Simulation summary

* MgHg2Cd2Se5 (I-4m2), (100) surface, ending in MgHg2Cd2Se5 over MgHg2Cd2Se5, from the bulk band edges: r2SCAN+rVV10 electron affinity (EA) 5.3 eV
* triclinic Sr<sub>2</sub>V<sub>2</sub>O<sub>7</sub>, (001) surface plane, O-terminated, with O and SrO<sub>2</sub> beneath, from the bulk band edges: DFT-r2SCAN electron affinity (EA) 3.1 eV
* rhombohedral Ba<sub>4</sub>TiRu<sub>3</sub>O<sub>12</sub> (R-3m), (10-11) surface plane, Ba-terminated, with O beneath, from the bulk band edges: DFT-r2SCAN electron affinity (EA) 2.9 eV
* triclinic La<sub>5</sub>MnOs<sub>3</sub>O<sub>16</sub> (P-1), (010) surface plane, terminated by 2 O, with 2 O and OsO beneath, from the bulk band edges: DFT-HSE06 electron affinity (EA) 4.6 eV
* monoclinic CaMgSi<sub>2</sub>O<sub>6</sub> (C2/c), (110) surface plane, O-terminated, with Ca beneath, from the bulk band edges: DFT-HSE06 electron affinity (EA) 1.9 eV
* tetragonal BaGaAlSe<sub>4</sub> (P4/nbm), (210) surface plane, terminated by BaSe (out of BaGaAlSe<sub>2</sub>), with Se, GaAlSe (out of BaGaAlSe<sub>2</sub>) and Se beneath, from the bulk band edges: DFT-HSE06 electron affinity (EA) 2.2 eV
* orthorhombic BaSrMgAsP (Cmc2<sub>1</sub>), (010) surface plane, Ba-terminated, with As beneath, from the bulk band edges: r2SCAN+rVV10 electron affinity (EA) 1.8 eV
* stannite Cu<sub>2</sub>MnSnS<sub>4</sub> (I-42m), (001) surface plane, terminated by a half layer of Cu, with 2 S beneath, from the bulk band edges: DFT-HSE06 electron affinity (EA) 4.2 eV
* perovskite KNiF<sub>3</sub> (Pm-3m), (210) surface plane, NiF<sub>2</sub>-terminated, with KF beneath, from the bulk band edges: r2SCAN+U electron affinity (EA) 2.0 eV
* cubic ordered CdTe<sub>0.75</sub>Se<sub>0.25</sub> (P-43m), (110) surface plane, Cd-terminated, with 2 Te beneath, from the bulk band edges: DFT-HSE06 electron affinity (EA) 4.4 eV
* orthorhombic La<sub>4</sub>O<sub>4</sub>Se<sub>2</sub>S (Amm2), (100) surface plane, terminated by a half layer of LaO, with Se beneath, from the bulk band edges: DFT-r2SCAN electron affinity (EA) 2.8 eV
* BaGe2O5 (Cmce), (133) surface, ending in 2 O (out of Ba2O10) over Ba2O8 (out of Ba2O10) and 4 Ge, from the bulk band edges: DFT-r2SCAN electron affinity (EA) 4.2 eV